Calculated properties

Calculations on CoCu4In3 (space group P3m1) with DFT-r2SCAN yield a magnetization M of 0.24 Bohr magnetons per atom.
Calculations on MgMnW2O8 (space group No. 3) (spins up-up-down) with DFT-r2SCAN yield a magnetization M of 0.14 Bohr magnetons per atom.
Calculations on CoPt2Cu5 (space group No. 139) (on the lattice of CoPt2Ni5) with DFT-PBEsol (remark: doubtful) yield a magnetization M of 0.17 Bohr magnetons per atom.
With DFT-r2SCAN, we obtain for C15 UAl2 (+1% uniaxial strain along [001]) a magnetization M of 0.98 Bohr magnetons per atom.
Calculations on FeCoPd6 (space group No. 123) (-1.5% biaxial strain in the (001) plane) with DFT-PBEsol yield a magnetization M of 0.88 Bohr magnetons per atom.
Calculations on VPt3 (space group P63/mmc) with DFT-r2SCAN (remark: doubtful: two programs disagree under PBEsol) yield a magnetization M of 0.28 Bohr magnetons per atom. Measurements on VPt3 (Cu3Au type, Pm-3m) find a saturation moment per atom of 0.0253 μB (atomically ordered).
Calculations on URuIn5 (space group No. 123) with optB86b-vdW (remark: not the ground state) yield a magnetization M of 0.32 Bohr magnetons per atom.
Calculations on MoCl4 (space group Cmmm) with rev-vdW-DF2 yield a magnetization M of 0.00 Bohr magnetons per atom.
Calculations on VFeCoNi (space group No. 47) with WC (remark: doubtful) yield a magnetization M of 0.43 Bohr magnetons per atom.
Calculations on Fe7Cr6 (space group No. 166) with DFT-r2SCAN (remark: doubtful) yield a magnetization M of 0.79 Bohr magnetons per atom.
With DFT-r2SCAN, we obtain for Co5GaC2 (space group No. 71) (-0.5% biaxial strain in the (001) plane) (remark: doubtful: it relaxed to a cell whose proportions differ from the given one's by over 8%) a magnetization M of 0.00 Bohr magnetons per atom.
Calculations on RbSmO2 (space group No. 166) (+1.5% uniaxial strain along [0001]) with DFT-r2SCAN yield a magnetization M of 1.25 Bohr magnetons per atom.
With DFT-PBEsol, we obtain for FeCo4Pd2Pt3 (space group Pmm2) (at 10 GPa) a magnetization M of 1.18 Bohr magnetons per atom.
Calculations on TaMoIr2Co4 (space group No. 38) with DFT-PBEsol yield a magnetization M of 0.05 Bohr magnetons per atom.
Calculations on Mo4Co3Cu3 (space group No. 156) with DFT-PBEsol yield a magnetization M of 0.15 Bohr magnetons per atom.
Calculations on Ni5PtAl2 (space group No. 139) with DFT-HSE06 yield a magnetization M of 0.30 Bohr magnetons per atom.